Ba₂AgO₄ (space group Fmmm, No. 69) by PBEsol → V/N 15.7 Å^3/atom
BaGaAl (space group P-6m2), (11-20) surface, 17.7 Å film by SCAN+rVV10 → electronic DOS in a window of about ±0.2 eV centered on the Fermi energy 0.648 states/eV per atom
Ba2ZnO2Cl2 (space group C2/m), neutral Zn vacancy, 28-atom cell by r2SCAN+rVV10 → net magnetic moment of the simulation cell (spin only) 2 Bohr magnetons, largest on-site spin moment 0.910 Bohr magnetons
Pt₃Cu₅ (space group R-3m, No. 166), Ni replacing Pt, on 1 of 12 sublattice sites by r2SCAN → electronic DOS in a window of about ±0.4 eV centered on the Fermi energy 0.514 states/eV per atom
Sc₈As₂SeS₅ (space group Immm, No. 71) by PET-OMAD-S (machine-learned potential) → isotropic aggregate VS 3.592 km/s, ΘD (elastic) 452.8 K
Y₂ScNiCu₂Al₃ (space group Amm2, No. 38) by r2SCAN → lattice constant a 3.966 Å, cell parameter along the b axis 11.92 Å, lattice parameter c 6.844 Å
LaPo (space group Fm-3m, No. 225) by r2SCAN → lattice constant a 6.647 Å, D_calc 7.868 g/cm^3, average nearest-neighbor distance ⟨dNN⟩ 3.324 Å, avg. distance from La to its 6 NNs 3.324 Å
In₅GaAs₃Sb₃ (space group P3m1, No. 156), neutral In vacancy (site 1 of 5), periodic cell with 36 atoms by r2SCAN → average nearest-neighbor outward relaxation at the defect site -0.470 Å, maximum host-atom displacement 0.475 Å
CdNiF₄ (space group Cmmm, No. 65) by r2SCAN+rVV10 (remark: doubtful: it includes the strain energy of another functional's geometry) → formation energy from the elements -2.35 eV/atom
Tl₂HfSe₃ (010) (space group P2₁/m, No. 11), d_slab = 7.9 Å by LDA → VBM depth below vacuum 5.53 eV
ramsdellite-type TiO₂, Ca replacing Ti, x_Ca = 25% by N12 → net magnetic moment of the simulation cell (spin only) 2 Bohr magnetons, largest on-site spin moment 0.942 Bohr magnetons
Cd₂HgZn₃Se₆ (space group Cm, No. 8), S replacing Se (next to 1 Cd, 2 Hg and 1 Zn), on 1 of 18 sublattice sites by r2SCAN → substitutional energy -0.11 eV
Pd₂SnTe₃Se₃ (space group Cm, No. 8) by HSE03 → electronic DOS in a window of about ±0.4 eV centered on the Fermi energy 0.394 states/eV per atom
theta-Al₂O₃, Pb replacing Al (6-fold site), on 1 of 12 sublattice sites by B3LYP → computed largest gap near EF 3.195 eV, computed HOMO-LUMO energy gap ΔEHL 1.416 eV, net magnetic moment of the simulation cell (spin only) 0.993 Bohr magnetons, largest on-site spin moment 0.315 Bohr magnetons [expt.: undoped Al2O3 (θ, C2/m): band gap = 7.4 eV]
monoclinic CaGe₂O₅, Te replacing Ge (4-fold site), on 1 of 8 sublattice sites by HSE06 → computed largest gap near EF 3.592 eV, computed HOMO-LUMO energy gap ΔEHL 3.592 eV
CoNi (11-20) (space group P-6m2, No. 187), d_slab = 6.1 Å by PET-OMat-S (machine-learned potential) → γ_surf 2.51 J/m^2